Calculated properties

When the reaction SbH3(g) → SbH2* + H* (dissociative adsorption) at the two atoms of one dimer (bare Ge and bare Ge) on 2×1-reconstructed Si(001), otherwise H-terminated (periodic surface cell, 2.36 nm²) is calculated with r²SCAN+rVV10, the zero-point correction to the activation barrier (from the adsorbed state) is -0.04 eV, the zero-point correction to the transition-state energy (relative to the separated reactants) is 0.01 eV, the zero-point correction to the adsorption energy before reaction is 0.05 eV and the zero-point correction to the reaction energy (from the separated reactants to the product) is 0.07 eV.

When the etch step (*N)2TiF2 + H2O(g) → (*N)TiF2(OH) + *NH (H2O breaking the Ti-N back bond; once the site has reacted with 1 HF; Ti in place of the reacting Si atom; the site also has a dative bond to *NH2) on (0001)-oriented β-Si₃N₄ covered by NH₂ and NH species at respective areal densities of 6.0 and 6.0 per nm² (supercell cross-section 1.50 nm²) is calculated with r²SCAN+rVV10, the zero-point correction to the activation barrier (from the adsorbed state) is -0.08 eV, the zero-point correction to the transition-state energy (relative to the separated reactants) is 0.00 eV, the zero-point correction to the adsorption energy before reaction is 0.08 eV and the zero-point correction to the reaction energy (from the separated reactants to the product) is 0.12 eV.

We ran r²SCAN+rVV10 on the etch step (*O)2SiCl2 + Cl2(g) → (*O)SiCl3 + *OCl (Cl2 breaking the Si-O back bond) on α-quartz SiO2(0001) with 9.7 geminal silanols per nm² (1.44 nm² cell) and found that its zero-point correction to the activation barrier (from the adsorbed state) is -0.01 eV, its zero-point correction to the transition-state energy (relative to the separated reactants) is 0.01 eV, its zero-point correction to the adsorption energy before reaction is 0.02 eV and its zero-point correction to the reaction energy (from the separated reactants to the product) is 0.01 eV.

When the reaction H* + H* → H2(g) (recombinative desorption) at the two atoms of one dimer (Si-H and Si-H) on H-covered Si(001)-2×1, with one Sb atom in the nearest like top site that isn't bonded to the site (no H on Sb, 2.36 nm² cell) is calculated with r²SCAN+rVV10, the zero-point correction to the activation barrier is -0.10 eV and the zero-point correction to the reaction energy (to the separated products) is -0.16 eV.

We ran r²SCAN+rVV10 on the etch step (*Si)SiF3 + HF(g) + HF(g) → *SiH + HF(g) + SiF4(g) (HF breaking the last Si-Si back bond, with a second HF as the proton's relay; once the site has reacted with 2 HF) on Si(111), with one H on each top Si atom (1.15 nm² cell) and found that its zero-point correction to the activation barrier (from the adsorbed state) is -0.15 eV, its zero-point correction to the transition-state energy (relative to the separated reactants) is 0.00 eV, its zero-point correction to the co-adsorption energy of both molecules before reaction is 0.15 eV and its zero-point correction to the reaction energy (from the separated reactants to the separated products) is 0.02 eV.

When the reaction SiCl3CH3(g) → SiCl2CH3* + Cl* (dissociative adsorption; SiCl2CH3 goes to the C atom and Cl to the Si atom) at an atom of a step's edge and the lower terrace's nearest (bare C and bare Si) on stepped (0001) surface of 4H-SiC (bilayer step height), all other surface sites capped by H (periodic surface cell, 2.62 nm²) is calculated with r²SCAN+rVV10, the zero-point correction to the activation barrier (from the adsorbed state) is 0.01 eV, the zero-point correction to the transition-state energy (relative to the separated reactants) is 0.04 eV, the zero-point correction to the adsorption energy before reaction is 0.03 eV and the zero-point correction to the reaction energy (from the separated reactants to the product) is 0.09 eV.

When the etch step (*Ge)2GeBr2 + HF(g) → (*Ge)GeBr2F + *GeH (HF breaking the Ge-Ge back bond; once the site has reacted with 1 Br2) on Ge(100)-(2×1), with one Br on each dimer atom (1.28 nm² cell) is calculated with r²SCAN+rVV10 (remark: includes the strain of a crowded layer; other bonds change too; the saddle covers only a later part of the step), the zero-point correction to the activation barrier (from the adsorbed state) is -0.17 eV and the zero-point correction to the transition-state energy (relative to the separated reactants) is -0.11 eV.

We ran r²SCAN+rVV10 on the reaction SiH4(g) → SiH3* + H* (dissociative adsorption; SiH3 goes to the Ga adatom and H to the N rest atom) at an adatom and the nearest rest atom (bare Ga and bare N) on clean GaN(0001̄)-(2×2) with Ga adatoms (periodic surface cell, 1.05 nm²) and found that its zero-point correction to the activation barrier (from the adsorbed state) is -0.09 eV, its zero-point correction to the transition-state energy (relative to the separated reactants) is -0.05 eV, its zero-point correction to the adsorption energy before reaction is 0.04 eV and its zero-point correction to the reaction energy (from the separated reactants to the product) is 0.14 eV.

We ran r²SCAN+rVV10 on the etch step *Hf + *OH + HF(g) → *Hf-F + H2O(g) (HF turning OH into H2O) on hydroxylated (1̄11) surface of monoclinic HfO₂, with 2.3 terminal OH, 2.3 bridging OH and 2.3 H₂O per nm² (1.31 nm^2 surface supercell) and found that its zero-point correction to the activation barrier (from the adsorbed state) is -0.02 eV, its zero-point correction to the transition-state energy (relative to the separated reactants) is 0.05 eV, its zero-point correction to the adsorption energy before reaction is 0.08 eV and its zero-point correction to the reaction energy (from the separated reactants to the separated products) is -0.01 eV.

We ran r²SCAN+rVV10 on the reaction C2H5* + H* → C2H6(g) (recombinative desorption) at two bonded surface atoms (Al-C2H5 and N-H) on otherwise clean AlN(10-10) (1.23 nm² cell) and found that its zero-point correction to the activation barrier is -0.11 eV and its zero-point correction to the reaction energy (to the separated products) is -0.03 eV.